DFT results

Q: What does r2SCAN+rVV10 give for K4ZnAs2 (R-3m)?
A: The crystal density is 2.47 g/cc, the E_hull (compound itself excluded from the hull) is -50 meV per atom and the E_coh is 2.21 eV/atom.

Q: What does DFT-r2SCAN give for NaInSe2 (R-3m)?
A: The crystal density is 5.10 g/cc, the E_hull (compound itself excluded from the hull) is -45 meV per atom and the E_coh is 3.14 eV/atom.

In the lab, LiGaO2 (Pna21) shows a band gap of 5.2 eV. In the lab, LiGaO2 (orthorhombic, class 2mm, Pna21) shows a density of 4.19 g/cm³.
Q: What does DFT-HSE06 give for alpha-lithium metagallate (#166)?
A: The calculated smallest direct gap is 6.15 eV, the crystal density is 5.13 g/cc and the E_hull (compound itself excluded from the hull) is 62 meV per atom.

In experiments on Cs2ZrO3 (Cmcm), the density is 5.2 g/cm³ (orthorhombic, theoretical (X-ray) density).
Task: estimate the DFT-HSE06 result for cesium metazirconate (#63).
Answer: calculated smallest direct gap 5.41 eV, calculated SOC-corrected band gap 5.40 eV, crystal density 5.13 g/cc and E_hull (compound itself excluded from the hull) -57 meV per atom